GGA-PBE gives the (11-20) surface of ZnCdSSe [#160] (t_film = 6.1 Å) a mean distance to the nearest neighbour of 2.412 Å, a distance between the film's outermost nuclei of 4.722 Å and a shortest distance between two atoms of 2.307 Å.
GGA-PBE gives the (010) surface of yttrium scandium nitride YSc2N3 [#12] (t_film = 9.9 Å) a surface energy of 2.07 J/m².
GGA-PBE gives the Ir-Au-In compound IrAuIn4 [#166] a volume of 23.3 Å³ per atom.
GGA-PBE gives LuOCl [P4/nmm] a lattice constant a of 3.738 Å, a lattice constant c of 8.267 Å, a density of 6.509 g/cm³, a mean distance to the nearest neighbour of 2.472 Å and a mean distance from Lu to its 4 nearest neighbours of 2.190 Å.
LDA gives ordered MoS0.5Se1.5 [#156] a calculated widest gap near the Fermi level of 0.724 eV and a calculated gap between filled and empty levels of 0.724 eV.
GGA-PBEsol gives the (100) surface of ordered SnS0.5Se0.5 [#31] (t_film = 6.2 Å) (remark: doubtful: it includes the strain energy of another functional's geometry) a surface energy of 0.46 J/m².
GGA-PBE gives the (110) surface of ordered Ge0.5Si0.5O2 [#109] (t_film = 4.4 Å) an ionization potential of 8.66 eV.
PET-OMat-S (machine-learned potential) predicts that a neutral platinum-on-gallium antisite defect in Pt-Ga compound PtGa [#198] (Ga-rich environment, 32 atoms per supercell) has a formation energy of 2.53 eV.